- ordered Hg0.4Zn0.6S0.6Te0.4 in R3m: PET-MAD-S 1.6 (machine-learned potential) lowest optical phonon at the zone centre (negative if imaginary) 20.63 cm⁻¹
- magnesium metastannate in R32: MS0 volume 11.3 Å³/atom
- Ag8Al in I4/mmm, -3% biaxial strain in the (110) plane: EAM (force field) energy relative to the unstrained cell 9.322 meV/atom, mean in-plane stress, positive in tension -3.204 GPa
- CuNi2Pt3 in P4/mmm: DFT-PBEsol formation energy -0.10 eV/atom
- BiClO2Sn in I4mm: DFT (LDA) hole mass (harmonic mean over directions) 2.071 m_e
- ReS8Sn2Ti in C2/m: DFT (LDA) formation energy -0.76 eV/atom
- AgNb in P4/nmm: DFT (LDA) formation energy 0.09 eV/atom
- Ba2Se3 in P-1: RPA@r²SCAN (remark: doubtful: it includes the strain energy of another functional's geometry) formation energy -1.84 eV/atom